monoclinic Mn₂BO₄ in P2₁/c, no. 14
functional: DFT (r2SCAN)
net spin moment: 1.3 μ_B/atom